DFT results

CuMn14Se14At (space group #82); r2SCAN; crystallographic density Dx 4.71 g/cm^3; decomposition energy (negative if stable) 26 meV per atom
(0001)-oriented RbZr2O2N surface (space group #194); r2SCAN; vacuum work function 2.59 eV
(001)-oriented LaBiAl2O6 surface (space group #36); r2SCAN; γ_surf 1.37 J/m^2
(210)-oriented PbSn2O6 surface (space group #136); r2SCAN; γ_surf 1.36 J/m^2